Simulation summary

r2SCAN+rVV10 gives monoclinic C<sub>8</sub>H<sub>2</sub>O<sub>3</sub>Cl<sub>2</sub> in C2/c a splitting of the top two valence bands of 0.32 eV.